* C$_{10}$H$_{12}$Br$_{2}$CuN$_{4}$O$_{2}$ in P-1, at p = 2 GPa: optB86b-vdW magnetic moment per atom 0.03 μ_B/atom